{"formula": "bare monoclinic ZrO2(-111)", "case": "surface Zr atom (bonded to 7 O; 1.4 Å below the surface's top heavy atom; one of 3 alike)", "xc": "r2SCAN ΔSCF on r2SCAN+rVV10 geometries", "remark": "its lab check passed, but had no case like this; less sure for a transition metal in a compound", "ΔBE(Zr 3d5/2) vs. the substrate peak [eV]": -0.23, "Zr 3d5/2 core-level shift excluding final-state screening, relative to the same line of the substrate [eV]": -0.36, "final-state contribution to the Zr 3d5/2 core-level shift relative to the substrate peak [eV]": 0.13}